First-principles data

At the DFT (PBEsol) level, YZnAsO (space group P4/nmm) shows a median of the energy distribution of optical transitions of 3.965 eV. According to B3LYP, Mg2C (space group Fm-3m) has a median of the energy distribution of optical transitions of 5.812 eV.